Simulation summary

| Compound | Space group | Method | Calculated direct band gap [eV] |
|---|---|---|---|
| CsLu2Cu3Se5 | Cmcm | DFT-HSE06 | 2.28 |